Calculated properties

SrIr₆Si₄ [#187] by r2SCAN meta-GGA => interband ε2 averaged over 800–2500 nm 27
Ba₂Cu₃AuSb₄ [#115] by r2SCAN meta-GGA => interband ε2 averaged over 800–2500 nm 17
MgPd8Te2 [C2/m] by r2SCAN meta-GGA => interband ε2 averaged over 800–2500 nm 42
Y6AuTe3Se2 [C2/m] by r2SCAN+rVV10 => interband ε2 averaged over 800–2500 nm 22
Zr₃Se₄ [#176] by r2SCAN+rVV10 => interband ε2 averaged over 800–2500 nm 24
ordered Zr₂Ga₂.₅Al₀.₅ [#83] by r2SCAN meta-GGA => interband ε2 averaged over 800–2500 nm 33
Nb12InSb3 [Pmmm] by r2SCAN meta-GGA => interband ε2 averaged over 800–2500 nm 48
Hf₂IrGe₂ [#12] by r2SCAN meta-GGA => interband ε2 averaged over 800–2500 nm 26
Pd₂AuGa [#123] by r2SCAN meta-GGA => interband ε2 averaged over 800–2500 nm 29
HfNbMn2 [P4/mmm] by r2SCAN meta-GGA => interband ε2 averaged over 800–2500 nm 34
Ta₂MoIr [#123] by r2SCAN meta-GGA => interband ε2 averaged over 800–2500 nm 28
TmNiGe2 [Cmcm] by r2SCAN meta-GGA => interband ε2 averaged over 800–2500 nm 29
Sc₂MgCu₂Au₂Al [#115] by r2SCAN meta-GGA => interband ε2 averaged over 800–2500 nm 36
Zr₅Ru₄Pt [#123] by r2SCAN meta-GGA => interband ε2 averaged over 800–2500 nm 36
Zr₂WRu₅B₂ [#127] by r2SCAN meta-GGA => interband ε2 averaged over 800–2500 nm 15
Ti₄NbC₃N₂ [#166] by r2SCAN meta-GGA => interband ε2 averaged over 800–2500 nm 23
Gd₂GaGe [#38] by r2SCAN meta-GGA => interband ε2 averaged over 800–2500 nm 11
CoNiPdPt [#119] by r2SCAN meta-GGA => interband ε2 averaged over 800–2500 nm 40
Ce₂MgNi₂ [#127] by r2SCAN meta-GGA => interband ε2 averaged over 800–2500 nm 44
Ba₂AgBi₃ [#25] by r2SCAN+rVV10 => interband ε2 averaged over 800–2500 nm 16
MoGaGe [#43] by r2SCAN meta-GGA => interband ε2 averaged over 800–2500 nm 8.7
CrMnFe₂N [#123] by r2SCAN meta-GGA => interband ε2 averaged over 800–2500 nm 21
TiAuZn6 [P4/mmm] by r2SCAN meta-GGA => interband ε2 averaged over 800–2500 nm 31
ZrNb₂Ru₃ [#123] by r2SCAN meta-GGA => interband ε2 averaged over 800–2500 nm 33
Ta₄WC₅ [#166] by r2SCAN meta-GGA => interband ε2 averaged over 800–2500 nm 41
Zr₂Cu₂Ga [#127] by r2SCAN meta-GGA => interband ε2 averaged over 800–2500 nm 40
YHf₂Rh₂ [#139] by r2SCAN meta-GGA => interband ε2 averaged over 800–2500 nm 29
Hf₄NbRu₅ [#123] by r2SCAN meta-GGA => interband ε2 averaged over 800–2500 nm 33
Ni9PdAl2 [P4/mmm] by r2SCAN meta-GGA => interband ε2 averaged over 800–2500 nm 54
HfRhPtIn [#119] by r2SCAN meta-GGA => interband ε2 averaged over 800–2500 nm 28
NbFe₄Al₃ [#123] by r2SCAN meta-GGA => interband ε2 averaged over 800–2500 nm 26
La₂PdPt₃As₄ [#115] by r2SCAN meta-GGA => interband ε2 averaged over 800–2500 nm 30